SrMg₂Bi₂(0001) [P3̄m1] deposited on GaAs(111)A [F4̄3m], fit 2; r2SCAN+rVV10; W_sep 0.960 J/m²; minimum interfacial distance 2.71 Å; interface dipole (ID) -0.918 eV